Computed values

When a H_i-O_N pair in beta-N4Si3 (on N bonded to 3 Si at 1.74 Å on average, magnetization 0 μB per cell at charge -2 and 1 μB per cell at charge -3, not the lowest-energy form at charge -2) is calculated with DD-r²SCAN (remark: it has rearranged away from the named sites; one charge is never the lowest (negative U); the pair isn't bound at some charges), the ΔQ in the one-dimensional configuration coordinate diagram (-2/-3) is 2.42 amu^½ Å and the largest single-atom relaxation between charge states -2 and -3 is 0.24 Å.

We ran HSE06 on a V_As-O_As pair in zinc-blende AsGa (overall spin moment 0 μB when the defect charge is +2, 1 μB when it is +1, metastable arrangement when it is +2) (remark: one charge is never the lowest (negative U)) and found that its ΔQ in the one-dimensional configuration coordinate diagram (+2/+1) is 7.69 amu^½ Å and its largest single-atom relaxation between charge states +2 and +1 is 0.64 Å.

We ran HSE06 on a Hf_Al center in wurtzite AlN (space group P63mc) (M_tot = 0 μ_B at q = +1, M_tot = 1 μ_B at q = 0) and found that its ΔQ in the one-dimensional configuration coordinate diagram (+1/0) is 2.11 amu^½ Å and its largest single-atom relaxation between charge states +1 and 0 is 0.12 Å.

When Sn on Si's site next to a vacancy of Si in α-quartz SiO2 (space group P3221) (net spin 1 μB at charge -1 and 0 μB at charge -2, in a metastable form at charge -2) is calculated with HSE06 (remark: the same atoms are lower as another defect; it has rearranged away from the named sites), the ΔQ in the one-dimensional configuration coordinate diagram (-1/-2) is 8.77 amu^½ Å and the largest single-atom relaxation between charge states -1 and -2 is 1.09 Å.

We ran HISS on a Co_C center in diamond (C) (M_tot = 2 μ_B at q = -1, M_tot = 3 μ_B at q = -2) and found that its ΔQ in the one-dimensional configuration coordinate diagram (-1/-2) is 0.80 amu^½ Å and its largest single-atom relaxation between charge states -1 and -2 is 0.10 Å.

We ran HISS on a Si_i-As_Si pair in diamond cubic Si (space group Fd-3m) (M_tot = 1 μ_B at q = 0, M_tot = 0 μ_B at q = -1) (remark: it has rearranged away from the named sites) and found that its ΔQ in the one-dimensional configuration coordinate diagram (0/-1) is 5.45 amu^½ Å and its largest single-atom relaxation between charge states 0 and -1 is 0.60 Å.

We ran DD-r²SCAN on a Ni_Zr center in baddeleyite (O2Zr) (M_tot = 2 μ_B at q = 0, M_tot = 1 μ_B at q = -1) (remark: the same atoms are lower as another defect) and found that its ΔQ in the one-dimensional configuration coordinate diagram (0/-1) is 2.71 amu^½ Å and its largest single-atom relaxation between charge states 0 and -1 is 0.19 Å.

When the arsenic vacancy (V_As) close to the interface of indium-terminated InAs(001) with HfO2 (IF 1, upper cation-terminated (001) InAs face against HfO2, depth 5.0 Å in InAs, NN: 4 In) is calculated with HSE06 (remark: one site in one model; one charge is only metastable; the defect moves or rebonds away from this site; not converged with the cell's size; this method missed its lab check; includes rebonding), the ΔQ = (Σ mi ΔR_i²)^½ between charge states -1 and -3 is 23.5 amu^½ Å.

When an In_Hf center in o-HfO2 (space group Pca21) (M_tot = 0 μ_B at q = -1, M_tot = 1 μ_B at q = -2) is calculated with r2SCAN (remark: one charge is never the lowest (negative U); one charge would lose its carrier to a band), the ΔQ in the one-dimensional configuration coordinate diagram (-1/-2) is 1.56 amu^½ Å and the largest single-atom relaxation between charge states -1 and -2 is 0.16 Å.

We ran DD-r²SCAN on Ge on Ga's site next to a vacancy of Ga in wurtzite GaN (space group P63mc) (net spin 3 μB at charge +1 and 2 μB at charge 0) (remark: the spin is unsure) and found that its ΔQ in the one-dimensional configuration coordinate diagram (+1/0) is 1.82 amu^½ Å and its largest single-atom relaxation between charge states +1 and 0 is 0.16 Å.

When a Rh_Ga center in zinc-blende GaP (M_tot = 3 μ_B at q = -1, M_tot = 2 μ_B at q = -2) is calculated with r2SCAN, the ΔQ in the one-dimensional configuration coordinate diagram (-1/-2) is 2.19 amu^½ Å and the largest single-atom relaxation between charge states -1 and -2 is 0.12 Å.

When the oxygen vacancy (V_O) close to the interface of arsenic-terminated GaAs(001) with Al2O3 (4.0 Å into amorphous Al2O3 from interface 1, the upper As-terminated GaAs(001) face against Al2O3, site bonded to 3 Al) is calculated with HSE06 (remark: one site in one model; not converged with the cell's size; a lower structure may be missing; this method missed its lab check; includes rebonding), the ΔQ = (Σ mi ΔR_i²)^½ between charge states +2 and 0 is 10.9 amu^½ Å.